La2MgSn (Fm-3m) by r2SCAN => calculated band gap in the presence of spin-orbit coupling 0.00 eV